DFT results

Compound, System, Functional, Remark, Result
Si-Si scission by H2O(l) (Si model cluster: Si(OH)₃-SiH₃), "in pure water, 6 extra waters treated explicitly, associative pathway other than the most favorable one found", PBE0-D3(BJ)/SMD//B3LYP-D4, this method missed its lab check, "overall free-energy barrier ΔG‡ (25 °C, largest climb from the reactants or any earlier minimum) 84.8 kJ mol⁻¹"
H-terminated Si(100)-(2×1) (one H per dimer atom), "band of the symmetric Si-Cl stretch of Cl bonded to Si (mixed with the Si-Si stretch of Si bonded to C, two Cl and Si; one mode per cell) at the reacting site after the step Si-H* + Si(nPr)Cl3 → Si-Si(nPr)Cl2* + HCl, cell area 1.2 nm²", rev-vdW-DF2, the product may have lower forms, harmonic frequency 497 1/cm
low-density a-InGaZnO₄ model with ρ = 4.75 g·cm⁻³, "In atom (bonded to 5 O; to 6 O without the defect; 2.41 Å from the defect) at an O vacancy holding one H (charge +1; as H on metal; the missing O was bonded to 2 In and 1 Ga; nearest metals Ga at 1.9 Å, In at 2.4 Å, In at 2.9 Å, Zn at 3.3 Å and Zn at 4.0 Å)", HSE06 on r2SCAN geometries, "such values missed their lab check, which had only other elements; a learned potential made the glass", ¹¹⁵In quadrupolar coupling constant C_Q 221 MHz
F on O's site in amorphous In-Ga-Zn oxide (In:Ga:Zn = 2:1:1), "at an O site originally bonded to Ga at 1.84 Å, Zn at 1.86 Å, In at 2.14 Å, Fermi level at the conduction band minimum, against ½F2 and ½O2", HISS, a learned potential made the glass; not checked against measurements; one site in one model; includes a lasting rearrangement of the glass, formation energy in charge state +1 -1.10 eV
β-Si₃N₄(0001) surface terminated with 6.0 OH nm⁻² and 6.0 NH nm⁻², "reaction O-H* + Hf(OtBu)4 → O-Hf(OtBu)3* + tBuOH (Hf(OtBu)4 = tetrakis(tert-butoxo)hafnium), 1.50 nm² supercell", r2SCAN+rVV10, the slab has a lower form, Bader charge of the reacting H atom at the transition state 0.64 e; Bader charge of the reacting Hf atom at the transition state 2.65 e
"fluorinated α-Al2O3(0001), with 15.3 F per nm²", "reaction Al(Me2amd)2* + F* → Al vacancy + AlF(Me2amd)2(g) (Me2amd = N,N'-dimethylacetamidinate) at a top Al atom (originally bonded to 3 O and 3 F), 1.37 nm² cell", rev-vdW-DF2//r2SCAN+rVV10, not checked against measurements, etch product desorption energy 1.92 eV
wurtzite GaN, "B-F pair (B_{Ga}–Fᵢ), ground-state structure at each charge state q", r²SCAN, not checked against measurements, "minimum eigenvalue of the elastic dipole tensor P(q = -1), electron chemical potential at the VBM (positive for a defect that expands the host) -7.5 eV; middle of the three eigenvalues of the elastic dipole P, charge state q = -1, Fermi level pinned at the VBM, P > 0 for expansion -7.5 eV; largest eigenvalue of the defect force-dipole tensor at charge -1, with the Fermi level at the valence band edge (positive when the defect expands the lattice) 23.3 eV"
neutral Ni atom interacting with a neutral Cu atom in vacuum, "lowest electronic state located, positive if the negative end points away from Cu", scalar-relativistic r2SCAN, -, electric dipole moment at an internuclear distance of 0.6 Å -0.40 D; electric dipole moment at an internuclear distance of 0.7 Å -0.73 D; electric dipole moment at an internuclear distance of 0.8 Å 0.04 D; electric dipole moment at an internuclear distance of 0.9 Å -0.79 D; electric dipole moment at an internuclear distance of 1 Å -0.97 D; electric dipole moment at an internuclear distance of 1.1 Å -0.45 D